According to rev-vdW-DF2, atomic H on O-precovered Ru(0001) (11.8 O/nm²) (1.02 nm² cell) has a d_min(H–Ru), adsorbate H to surface Ru of 1.86 Å.